reactant complex of the gas-phase protolysis MgCp2 + N2H4 → Mg(NH2NH)Cp + CpH, spin multiplicity 1 by r²SCAN-D4//ωB97X-D3(BJ) (remark: not checked against measurements) => ΔH_298 with respect to the isolated reactants -41.2 kJ/mol
reactant complex of the gas-phase protolysis Mo((CH3)3CN)2(N(CH3)2)2 + CH3CH(CH3)OH → Mo(CH3CH(CH3)O)((CH3)3CN)2(N(CH3)2) + HN(CH3)2, spin multiplicity 1 by PBE0-D3(BJ)//ωB97X-D3(BJ) (remark: not checked against measurements) => ΔH_298 with respect to the isolated reactants -32.8 kJ/mol
precursor complex for the gas-phase NiCl₂ + SiCl₂ → Ni(SiCl₃)Cl insertion, 2S+1 = 3 by r²SCAN-D4//ωB97X-D3(BJ) (remark: not checked against measurements) => ΔH_298 with respect to the isolated reactants -122.6 kJ/mol
intermediate of the gas-phase oxidative addition Ru(acac)2(CO) + N2H4 → Ru(acac)2(NH2)2(CO), singlet, with both the old and the new bonds; acac: acetylacetonate by PBE0-D3(BJ)//ωB97X-D3(BJ) (remark: not checked against measurements) => ΔH_298 with respect to the isolated reactants -29.1 kJ/mol
complex of HfF₃I with SiH₂FI formed when HfF₄ and SiH₂I₂ exchange ligands in the gas phase, spin multiplicity 1 by ωB97M-V//ωB97X-D3(BJ) (remark: not checked against measurements) => ΔH_298 with respect to the isolated reactants -53.4 kJ/mol
intermediate complex in the ligand exchange WOF₄ + BCl₃ → WOClF₃ + BCl₂F in the gas phase, 2S+1 = 1, both reactant-side and product-side bonds present by ωB97M-V//ωB97X-D3(BJ) (remark: not checked against measurements) => ΔH_298 with respect to the isolated reactants -0.5 kJ/mol
the product complex of the gas-phase ligand exchange AlH2F + SiH4 → AlH3 + SiH3F, singlet by PW6B95-D3(BJ)//ωB97X-D3(BJ) (remark: not checked against measurements) => ΔH_298 with respect to the isolated reactants 22.9 kJ/mol
reactant complex of the gas-phase ligand exchange MoHCp(CO)3 + Al(CH3)3 → MoH(CH3)(CO)3 + Al(CH3)2Cp, spin multiplicity 1 by PW6B95-D3(BJ)//ωB97X-D3(BJ) (remark: not checked against measurements) => ΔH_298 with respect to the isolated reactants -40.8 kJ/mol